Task: estimate the PBE+D3(BJ) result for HgCd₂Zn₃S₆ [P1].
Answer: calculated electronic band gap 1.21 eV

Task: estimate the PW91 result for the (001) facet of molybdenum digermanide [Pnma] (film thickness 8.5 Å).
Answer: calculated electronic band gap 0.00 eV
Experimentally, bulk MoGe2 (phase not stated) has a band gap of 0 eV (metallic, no gap).

Task: estimate the HSE06+D3(BJ) result for In4TeSe2S [Pm].
Answer: calculated electronic band gap 1.00 eV

Q: What does HSE06@PBE give for the (010) surface of NaLiS2 [C2/m] (6.9 Å film)?
A: The calculated electronic band gap is 2.01 eV.

Q: What does DFT-PBE give for the (100) facet of NbTi [Cmmm] (film thickness 9.8 Å)?
A: The calculated electronic band gap is 0.00 eV.

Q: What does DFT (LDA) give for the (010) facet of Sr2PbO4-type cadmium stannate (film thickness 14.9 Å)?
A: The calculated electronic band gap is 0.46 eV.

Q: What does DFT-PBE give for the (110) facet of face-centered cubic tin (film thickness 6.8 Å)?
A: The calculated electronic band gap is 0.00 eV.
In experiments on bulk Sn (α, Fd-3m), the band gap is 0.0 eV (0 K).

Task: estimate the DFT-PBE result for MgGaScO₄ [R3m].
Answer: calculated electronic band gap 3.10 eV

Task: estimate the DFT (LDA) result for wurtzite GaAs [P63mc].
Answer: calculated electronic band gap 0.46 eV
When GaAs (cubic, F-43m) is measured, the band gap is 1.4 eV (298 K).

Q: What does r²SCANh give for CuAu-ordered silver indium selenide?
A: The calculated electronic band gap is 0.68 eV.
In experiments on AgInSe2 (chalcopyrite, I-42d), the band gap is 1.2 eV (direct).

Task: estimate the SCAN result for LiNaSeS [P3m1].
Answer: calculated electronic band gap 0.98 eV

Task: estimate the DFT (LDA) result for a two-dimensional structure of CdTeMoO₆ [P-42₁m] (1 ML).
Answer: calculated electronic band gap 3.05 eV
When bulk CdTeMoO6 (tetragonal, P-421m) is measured, the band gap is 3.59 eV.

Q: What does HSE03 give for the (100) surface of In2GaAs3 [I-4m2] (8.4 Å film)?
A: The calculated electronic band gap is 1.38 eV.

Q: What does HSEsol give for InScSi₂O₇ [C2]?
A: The calculated electronic band gap is 5.36 eV.

Q: What does DFT-PBE give for a (010) film of InGaAlAs3 (about 10 Å thick ({100} on the underlying tetragonal axes), with Sb for the outermost As)?
A: The calculated electronic band gap is 0.28 eV.

Q: What does DFT-PBEsol give for the (10-10) facet of Zn₃CdMg₂O₆ [P31m] (film thickness 14.9 Å)?
A: The calculated electronic band gap is 1.43 eV.

Q: What does PBE+D3(BJ) give for a sheet of 1T-SnSe2 [P-3m1] (2 layers)?
A: The calculated electronic band gap is 0.65 eV.
Experiment gives bulk SnSe2 (P-3m1) a band gap of 1.02 eV.

Q: What does DFT-PBEsol give for the (010) facet of ordered RuP₀.₅As₀.₅ [Pmn2₁] (film thickness 5.6 Å)?
A: The calculated electronic band gap is 0.00 eV.

Q: What does HSE06@PBE give for the (001) facet of zirconium disulfide [P2₁/c] (film thickness 9.3 Å)?
A: The calculated electronic band gap is 2.06 eV.
Experiment gives bulk ZrS2 (P-3m1) a band gap of 1.82 eV.

Task: estimate the DFT-HSE06 result for the (110) facet of aluminum arsenide (film thickness 10.1 Å).
Answer: calculated electronic band gap 1.46 eV
Experimentally, bulk AlAs (cubic, F-43m) has a band gap of 2.16 eV (indirect).

Q: What does PBEsol0 give for BiAgSCl₂ [Cmcm]?
A: The calculated electronic band gap is 2.62 eV.

Q: What does r²SCAN+rVV10 give for a film with its surfaces parallel to the (100) planes of SnSrP (roughly 9 angstroms thick, using the ordered phase's crystallographic axes, outermost tin atoms replaced by antimony)?
A: The calculated electronic band gap is 0.00 eV.

Task: estimate the HSEsol result for the (0001) facet of geikielite (magnesium titanate) [R-3] (film thickness 13.9 Å).
Answer: calculated electronic band gap 5.25 eV
Experiment gives bulk MgTiO3 (geikielite, R-3) a band gap of 3.7 eV.

Task: estimate the HSE06@PBE result for the (100) surface of β-Ga2O3 [C2/m] (11.9 Å film).
Answer: calculated electronic band gap 3.97 eV
Experiment gives bulk Ga2O3 (β, C2/m) an optical gap of 4.7 eV (single crystal, (100) face, UV transmission).